Simulation summary

AgCu3O2 [Cmce, #64]
functional: LDA
remark: without LO-TO splitting
highest-frequency Γ mode without LO–TO splitting: 691 cm⁻¹

O8Ti3W [Cmmm, #65], neutral titanium vacancy (site 1 of 2), supercell of 24 atoms
functional: r2SCAN
M_tot per cell: 0.000 μ_B
maximum local spin moment: 0.000 μ_B

GeHf2O8Si [Immm, #71]
functional: PBE
CBM effective mass: 0.39 mₑ

TiMo2ReS8 [Pmm2]
functional: PBE
remark: doubtful: it includes the strain energy of another functional's geometry
enthalpy of formation: -0.8 eV per atom

HfSiO4 (hafnium silicate) [I41/amd, #141], (1 1 0) face, 7.0 Å thick film
functional: PBE
E_vac − E_VBM: 7.9 eV

HfO4W(1 0 0) [I-4m2, #119], 4.0 Å thick film
functional: vdW-DF-cx
electronic DOS in a window of about ±0.2 eV centered on the Fermi energy: 0.548 states/eV per atom

NaNbSSe [P-6m2, #187]
functional: LDA
lowest zone-centre optic mode frequency (negative when imaginary): 48.56 cm⁻¹

NiPtSi2 [Pmn21, #31]
functional: PBEsol
V/N: 13 Å³/atom

B2MnV [Amm2, #38]
functional: MACE-MPA-0 (machine-learned potential)
V/N: 9 Å³/atom

In3P2As [Pmm2], neutral In-on-As antisite, 24-atom cell
functional: HSE06
remark: doubtful: the moment doesn't fit the electron count, so bands are partly filled on this k-mesh
theoretical energy gap between occupied and unoccupied states: 0.000 eV
M_tot per cell: 0.999 μ_B
maximum local spin moment: 0.161 μ_B

Zr2Rh2BiSb [R3m]
functional: PBE
V/N: 22 Å³/atom

Ga2InN3(1 0 0) [Cmc21, #36], 10.0 Å thick film
functional: HSE06@PBE
E_vac − E_VBM: 6.8 eV